{"formula": "YScRhPt", "sg": "P4mm", "case": "neutral Y-on-Sc antisite defect (YSc), 32-atom supercell", "xc": "r2SCAN", "near-Fermi-level density of states (DOS, window half-width ≈ 0.4 eV) [states/eV per atom]": 0.514}
{"formula": "Mg5Sn2", "sg": "Ibam", "xc": "r2SCAN+rVV10", "near-Fermi-level density of states (DOS, window half-width ≈ 0.4 eV) [states/eV per atom]": 0.356}
{"formula": "Sr2Ag3In6", "sg": "P31m", "xc": "PBEsol", "near-Fermi-level density of states (DOS, window half-width ≈ 0.4 eV) [states/eV per atom]": 0.426}
{"formula": "SrTiPt2Al", "sg": "I-4m2", "case": "Sn substituting for Al, 1 in 5", "xc": "HISS", "near-Fermi-level density of states (DOS, window half-width ≈ 0.4 eV) [states/eV per atom]": 0.601}
{"formula": "ordered Hf0.5Zr1.5S3", "sg": "C2/m", "case": "Se incorporated on the S sublattice (SeS) (site 2 of 2), on 1 of 18 sublattice sites", "xc": "HSE06", "remark": "doubtful: the cells may differ in a second way, such as a distortion that only some of them made, so their differences needn't come from the stated change", "near-Fermi-level density of states (DOS, window half-width ≈ 0.4 eV) [states/eV per atom]": 0.253}
{"formula": "ZrFe3B2", "sg": "P6/mmm", "xc": "r2SCAN+rVV10", "near-Fermi-level density of states (DOS, window half-width ≈ 0.4 eV) [states/eV per atom]": 0.565, "spin polarization near the Fermi level [%]": -37.11, "maximum local spin moment [μ_B]": 1.735}
{"formula": "Zr3IrRhNiAl3", "sg": "P3", "case": "neutral Al-on-Zr antisite defect (AlZr), 27-atom supercell", "xc": "r2SCAN", "near-Fermi-level density of states (DOS, window half-width ≈ 0.4 eV) [states/eV per atom]": 0.510}
{"formula": "BaSrLa2Co4O10", "sg": "I4/mmm", "xc": "PBEsol", "near-Fermi-level density of states (DOS, window half-width ≈ 0.4 eV) [states/eV per atom]": 0.756, "spin polarization near the Fermi level [%]": -53.86, "maximum local spin moment [μ_B]": 1.427}
{"formula": "CaYRh4Ge4", "sg": "P4/mmm", "case": "Sc incorporated on the Y sublattice (ScY), on 1 of 4 sublattice sites", "xc": "r2SCAN+D3(BJ)-ATM", "near-Fermi-level density of states (DOS, window half-width ≈ 0.4 eV) [states/eV per atom]": 0.404}
{"formula": "Nb3Mo", "sg": "P4/mmm", "case": "neutral Mo vacancy, 32-atom cell", "xc": "HSE06", "near-Fermi-level density of states (DOS, window half-width ≈ 0.4 eV) [states/eV per atom]": 0.951}
{"formula": "Cr2MnPd9", "sg": "P4/mmm", "case": "Cu incorporated on the Pd sublattice (CuPd) (site 3 of 4), on 1 of 36 sublattice sites", "xc": "EV93", "near-Fermi-level density of states (DOS, window half-width ≈ 0.4 eV) [states/eV per atom]": 1.206, "spin polarization near the Fermi level [%]": 38.65, "maximum local spin moment [μ_B]": 3.997}
{"formula": "NbIr", "sg": "P4/mmm", "case": "In substituting for Nb, 1 in 16", "xc": "HSE06", "near-Fermi-level density of states (DOS, window half-width ≈ 0.4 eV) [states/eV per atom]": 0.607}
{"formula": "MgPtTe", "sg": "F-43m", "case": "I substituting for Te, 1 in 8", "xc": "optB88-vdW", "near-Fermi-level density of states (DOS, window half-width ≈ 0.4 eV) [states/eV per atom]": 0.216}
{"formula": "MnZnFe4O8", "sg": "F-43m", "case": "Ni substituting for Fe, 1 in 8", "xc": "r2SCAN", "remark": "doubtful: the average over energy may be far from the value at the Fermi level itself, and can even change the other way", "near-Fermi-level density of states (DOS, window half-width ≈ 0.4 eV) [states/eV per atom]": 0.266, "spin polarization near the Fermi level [%]": 71.22}
{"formula": "niobium hemicarbide", "sg": "Pnma", "case": "Ge incorporated on the C sublattice (GeC), on 1 of 8 sublattice sites", "xc": "rev-vdW-DF2", "near-Fermi-level density of states (DOS, window half-width ≈ 0.4 eV) [states/eV per atom]": 0.554}
{"formula": "Sc4Rh2PdZn", "sg": "R-3m", "case": "Zr incorporated on the Sc sublattice (ZrSc) (next to 1 Pd, 4 Rh and 3 Zn), on 1 of 16 sublattice sites", "xc": "r2SCAN", "near-Fermi-level density of states (DOS, window half-width ≈ 0.4 eV) [states/eV per atom]": 0.573}